Task: estimate the optB88-vdW result for CaPd3Bi (Imma, #74).
Answer: DOS within ~0.4 eV of EF 0.493 states/eV per atom